Calculated properties

[rev-vdW-DF2] CH2C adsorbed on the Si-terminated (112) surface of tetragonal MoSi2 (remark: the surface itself rearranges): minimum bond length from adsorbed-species carbon to surface silicon = 1.86 Å, minimum bond length from adsorbed-species carbon to surface molybdenum = 2.27 Å, carbon–carbon bond length in the adsorbate = 1.42 Å, d(C–H) in the adsorbate = 1.10 Å
[rev-vdW-DF2] CHC(C)CHCHC on the Si-terminated (111) surface of NiSi2 (remark: the surface itself rearranges): minimum bond length from adsorbed-species carbon to surface silicon = 1.83 Å, minimum bond length from adsorbed-species carbon to surface nickel = 1.97 Å, longest carbon-carbon bond length in the adsorbate = 1.46 Å, r_max(C–H), adsorbate-internal bonds = 1.10 Å
[rev-vdW-DF2] CH3C(O)CHCCH2 adsorbed on Si-terminated PtSi(011) (axes b < a < c): minimum bond length from adsorbed-species carbon to surface silicon = 1.89 Å, minimum bond length from adsorbed-species oxygen to surface silicon = 1.78 Å, longest carbon-carbon bond length in the adsorbate = 1.48 Å, d(C–O) in the adsorbate = 1.32 Å
[rev-vdW-DF2] CH3CHC adsorbed on Si-terminated HfSi(210) (axes b < c < a): minimum bond length from adsorbed-species carbon to surface silicon = 1.90 Å, minimum bond length from adsorbed-species carbon to surface hafnium = 2.22 Å, longest carbon-carbon bond length in the adsorbate = 1.50 Å, r_max(C–H), adsorbate-internal bonds = 1.11 Å
[rev-vdW-DF2] CH2CHCHCCH2 on (010)-oriented NiSi with a mixed Ni/Si terminating layer (crystal axes chosen so that b < a < c): minimum bond length from adsorbed-species carbon to surface silicon = 1.90 Å, minimum bond length from adsorbed-species carbon to surface nickel = 2.24 Å, longest carbon-carbon bond length in the adsorbate = 1.50 Å
[rev-vdW-DF2] C2H5 adsorbed on Si-terminated TaSi2(10-12): minimum bond length from adsorbed-species carbon to surface silicon = 1.93 Å, minimum bond length from adsorbed-species carbon to surface tantalum = 2.70 Å, minimum bond length from adsorbed-species hydrogen to surface tantalum = 2.13 Å, r_max(C–H), adsorbate-internal bonds = 1.14 Å, carbon–carbon bond length in the adsorbate = 1.53 Å
[rev-vdW-DF2] Si-terminated Mo3Si(110) slab with adsorbed cyclo[CH2CH2CH2CH2CH]: minimum bond length from adsorbed-species carbon to surface silicon = 1.95 Å, longest carbon-carbon bond length in the adsorbate = 1.55 Å
[rev-vdW-DF2] CH3CCH2 adsorbed on the Si-terminated (112) surface of tetragonal WSi2: minimum bond length from adsorbed-species carbon to surface silicon = 1.89 Å, r_max(C–H), adsorbate-internal bonds = 1.10 Å, longest carbon-carbon bond length in the adsorbate = 1.50 Å
[rev-vdW-DF2] cyclic CCHCHCHCHCH adsorbed on the Si-terminated TiSi(210) surface (lattice parameters b < c < a): minimum bond length from adsorbed-species carbon to surface silicon = 1.91 Å, minimum bond length from adsorbed-species carbon to surface titanium = 2.34 Å, longest carbon-carbon bond length in the adsorbate = 1.43 Å
[rev-vdW-DF2] CH3CCC(CH3)O adsorbate on the Co/Si-terminated CoSi2(110) facet: minimum bond length from adsorbed-species carbon to surface silicon = 1.88 Å, minimum bond length from adsorbed-species carbon to surface cobalt = 1.95 Å, minimum bond length from adsorbed-species oxygen to surface silicon = 1.75 Å, longest carbon-carbon bond length in the adsorbate = 1.51 Å, d(C–O) in the adsorbate = 1.37 Å
[rev-vdW-DF2] CH3CC adsorbed on Si-terminated C49-TiSi2(021) (axes a < c < b): minimum bond length from adsorbed-species carbon to surface silicon = 1.89 Å, minimum bond length from adsorbed-species carbon to surface titanium = 2.21 Å, longest carbon-carbon bond length in the adsorbate = 1.51 Å, d(C–H) in the adsorbate = 1.10 Å
[r2SCAN+rVV10] Si(100)-(2×1) with one Cl on each dimer atom and adsorbed CH2, molecular adsorbate, areal density 0.85 nm⁻² (remark: distant slab atoms move, so it may depend on the cell's size; at best metastable, as a reacted form is lower in r2SCAN+rVV10): min. d(C–Si), adsorbate C to surface Si = 1.94 Å, min. d(C–Cl), adsorbate C to surface Cl = 1.85 Å, largest Δr(C–H) upon adsorption = 0.011 Å